At the PBEsol level, the (010) surface of Zr4CN (Cmmm) (11.5 Å film) shows a work function of 3.23 eV. At the WC level, a neutral vacant Se site (site 4 of 4) in trigonal Cd$_{3}$SSe$_{2}$ (P3m1) (periodic cell with 36 atoms) (remark: doubtful) shows a theoretical max. energy gap near E$_{F}$ of 0.956 eV. According to PBE, Pb substituting for In in a sheet of InGaSe3 (14.3% Pb) has a DOS near E$_{F}$ (about ±0.4 eV) of 0.114 states/eV per atom. According to PBEsol, the (010) surface of Ge2BiSbTe5 (Cm) (12.1 Å film) has an ionisation energy of 4.59 eV. At the HSE03 level, the (10-10) surface of Pb3STe2 (P-3m1) (7.8 Å film) shows an electron affinity of 4.04 eV. According to LDA, a FeB-type hafnium monosilicide(001) slab (5.2 Å thick) has a DOS near E$_{F}$ (about ±0.2 eV) of 0.903 states/eV per atom. At the HSE06@PBE level, a tetragonal SnSi$_{5}$(100) slab (I$\bar{4}$m2) (7.9 Å thick hydrogen-passivated film) shows a theoretical direct band gap of 1.500 eV. According to optB88-vdW, Ti2Cl3I2Br (Pm) (remark: doubtful: the gap is so narrow that the bands may be crossed or inverted) has a theoretical energy band gap of 0.10 eV. At the SevenNet-0 (machine-learned potential) level, an AlB2-type magnesium diboride(11$\bar{2}$0) slab (10.6 Å thick) shows a surface energy σ of 2.23 J/m². At the PBE level, a neutral Li interstitial in trigonal Cu$_{2}$InGaO$_{4}$ (P$\bar{3}$m1) (periodic cell with 32 atoms) shows a maximum change in position of a host atom of 0.294 angstrom. At the PBE level, a rhombohedral ordered Sn$_{0.5}$Ge$_{0.25}$Si$_{0.25}$(11$\bar{2}$0) slab (R3m) (4.3 Å thick hydrogen-passivated film) shows an electron affinity of 3.18 eV. At the WC level, monoclinic Al$_{5}$InPAs$_{5}$ (Pm) shows a CBM effective mass of 0.36 m0. At the HSE06@PBE level, a monoclinic Zn$_{6}$SSe$_{5}$(010) slab (Cm) (18.1 Å thick) shows an ionisation energy of 6.42 eV. At the PBE level, a trigonal MgHgSeTe(11$\bar{2}$0) slab (P3m1) (8.9 Å thick) (remark: doubtful: it includes the strain energy of another functional's geometry) shows a surface energy σ of 0.17 J/m². According to SevenNet-l3i5 (machine-learned potential), trigonal In$_{2}$GaSbAs$_{2}$ (P3m1) has an average volume per atom of 29.7 Å^3/atom. At the PBE level, a cubic boron nitride(110) slab (5.1 Å thick) shows an electron affinity of 3.93 eV. In the lab, BN (cubic, F-43m) shows an electron affinity of -0.3 eV. According to rev-vdW-DF2, tetragonal lanthanum carbide has a DOS near E$_{F}$ (about ±0.4 eV) of 0.339 states/eV per atom. At the AM05 level, a sphalerite zinc monoselenide(110) slab (8.1 Å thick) (remark: doubtful: it includes the strain energy of another functional's geometry) shows a surface energy σ of 0.39 J/m². When it is measured, the surface energy is 0.6 J/m² ((110) face, fracture energy, fracture experiments). At the PBEsol level, hexagonal tungsten monophosphide (WP) (P$\bar{6}$m2) shows a unit-cell parameter a of 3.215 angstrom and a cell parameter along the c axis of 3.193 angstrom. At the PET-MAD-S 1.6 (machine-learned potential) level, the (11-20) surface of eta-Hf3N2 (R-3m) (11.3 Å film) shows a surface energy σ of 2.57 J/m². At the PET-OMAD-S (machine-learned potential) level, an I-for-Se substitution (3-fold site) in triclinic Bi$_{2}$Sb$_{2}$Se$_{3}$Te$_{3}$ (P$\bar{1}$) (substitution level 1/9) shows a substitution energy E$_{sub}$ of -0.02 eV. According to PBE, orthorhombic Fe$_{7}$NiB$_{4}$ (Amm2) has a DOS near E$_{F}$ (about ±0.4 eV) of 0.750 states/eV per atom, a degree of spin polarisation around E$_{F}$ of -18.78 %, a maximum local spin moment of 2.058 μB and a formation energy referenced to the I4/mcm phases of Ni$_{2}$B and Fe$_{2}$B of 14.58 meV atom⁻¹. At the MACE-MPA-0 (machine-learned potential) level, orthorhombic Pb$_{4}$HfZrTi$_{2}$O$_{12}$ (Imm2) shows a formation energy from the elements of -2.55 eV atom⁻¹. According to PET-OMAD-S (machine-learned potential), an orthorhombic VW$_{2}$(001) slab (Fmmm) (19.5 Å thick) has a surface energy σ of 3.27 J/m².